Calculated properties

1T-vanadium(IV) selenide (P-3m1, trigonal) / DFT (PBE) / mean density of states in a window of roughly ±0.2 eV centred on E_F: 0.517 states/eV per atom / Fermi-surface average of v_F: 2.793 10⁵ m/s / spin polarization P close to the Fermi level: 9.97 % / largest local spin magnetic moment μ_spin: 0.845 Bohr magnetons
germanium (P63/mmc, hexagonal) / DFT (r2SCAN) / mean density of states in a window of roughly ±0.2 eV centred on E_F: 0.417 states/eV per atom